Computed values

We ran r2SCAN on CeCuSe2 (P21/c) and found that its local magnetic moment on Ce is 1.00 μ_B.
We ran r2SCAN on BaSr8 (I4/mmm) and found that its local magnetic moment on Ba is 0.05 μ_B.
When LiReF₆ (R3̄) is calculated with r2SCAN, the local magnetic moment on Re is 0.93 μ_B and the local magnetic moment on F is 0.06 μ_B.
We ran r2SCAN on TiNbVSn (F4̄3m) and found that its local magnetic moment on Ti is 1.25 μ_B, its local magnetic moment on Nb is 0.48 μ_B and its local magnetic moment on V is -1.98 μ_B.
We ran r²SCAN+U on Ca4Zn3FeSi8O24 (P1) and found that its local magnetic moment on Fe is 3.46 μ_B.
When Cs₃SrCr₂Br₉ (P3̄m1) is calculated with r²SCAN+U+rVV10, the local magnetic moment on Cr is 3.68 μ_B.
When LaIrZnAl (R3m) is calculated with r2SCAN, the local magnetic moment on La is 0.04 μ_B and the local magnetic moment on Ir is 0.04 μ_B.
We ran r2SCAN on V₂FePt₈ (C2/m) and found that its local magnetic moment on V is -1.19 μ_B and its local magnetic moment on Fe is 3.47 μ_B.